When trigonal Cu2ScLaGe2 in P-3m1 is calculated with DFT (r2SCAN), the ε_2^inter(3 eV) is 11 and the ε_2^inter(5 eV) is 9.5.

When Co2IrSb6 in P-31m is calculated with DFT (r2SCAN), the ε_2^inter(0.5 eV) is 53, the ε_2^inter(0.75 eV) is 38, the ε_2^inter(1 eV) is 18, the ε_2^inter(1.25 eV) is 13, the ε_2^inter(1.5 eV) is 17 and the ε_2^inter(2 eV) is 22.